Task: estimate the r²SCAN result for Ru_Ge in diamond-cubic Ge (charge-neutral).
Answer: Ru off-centering distance d_off 0.00 Å

Task: estimate the r2SCAN+rVV10 result for the reaction C6H13S* → C6H12 + S* + H* at a full inhibitor layer of hexanethiol (bound by HexSH + OH* → C6H13S* + H2O; 4.2 per nm²) on OH-terminated amorphous HfO₂ (6.7 OH nm⁻²) (supercell area of 1.19 nm²) (remark: one patch of a glass that a learned potential made).
Answer: d_TS(H–O) of the bond formed in the reaction 1.19 Å, S–C separation at the saddle point for the bond that breaks 2.40 Å, C–H separation at the saddle point for the bond that breaks 1.49 Å and lower bound on the saddle-point imaginary frequency 1179 cm⁻¹